Calculated properties

- SiO2 on Si(001) (model 3), Si atom (bonded to 3 Si at 2.34 Å; 4.0 Å from the defect's centre; 8.8 Å into the Si from the interface) at a Si vacancy (charge -1; spin moment 1 μB; 8.8 Å into the Si from the interface) in a stack: HSE06 (remark: one small model of the interface; atoms move off their sites) ground-state intrinsic atomic orbital charge q$_{IAO}$ of Si -0.05 e